First-principles data

| Crystal | Space group | System | Theory | Remark | Highest zone-center phonon [cm-1] |
|---|---|---|---|---|---|
| Ta5Al | Cmmm | - | PET-MAD-S 1.6 (machine-learned potential) | without LO-TO splitting | 301 |
| HfTi2InB | P4/mmm | - | DFT-HSE06 | without LO-TO splitting | 695 |
| FeB-type HfSi | Pnma | +1.5% biaxial strain in the (100) plane | DFT-r2SCAN | without LO-TO splitting | 391 |
| TaNb3W2C3 | P3m1 | - | DFT-PBEsol | without LO-TO splitting | 666 |